[RPBE + transition-state theory with r2SCAN vibrations] TiSi [Pnma], Ti-Si divacancy (remark: the same calculation in r2SCAN missed its lab check on diffusion in compounds): log₁₀ of the defect's own diffusivity parallel to b (cm²/s, not multiplied by defect concentration) at 300 °C = -13.0
[r2SCAN-D4//ωB97X-D3(BJ)] gas-phase reaction HF + SiH(NH2)3 → H2 + SiF(NH2)3, second reactant: a molecular model of a hydride on nitride; surface modeled: silicon nitride (remark: not checked against measurements): ΔrH(298 K) = -164.8 kJ/mol
[r2SCAN+rVV10] Mg and V co-doped wurtzite AlN (33.3% and 16.7% of cation sites, respectively), fully relaxed, single Al₂₄Mg₁₆V₈N₄₈ SQS: crystallographic density = 3.268 g/cc, effective polar phonon frequency perpendicular to the c axis = 573 1/cm, effective polar phonon frequency along the c axis = 506 1/cm
[ωB97M-V/C-PCM//B3LYP-D4] splitting of the silicon–hydrogen bond of Si(OSiH₃)(SiH₃)₂–H (a cluster mimicking the native oxide film on silicon) by HF₂⁻ in water, 3 additional explicit water molecules, 1 M etchant, associative mechanism (remark: this method missed its lab check; no saddle was found, so a constrained structure stands in for it): first transition-state free energy referenced to the reactants at infinite separation (silicon–fluorine bond formation, 25 °C) = 91.9 kJ/mol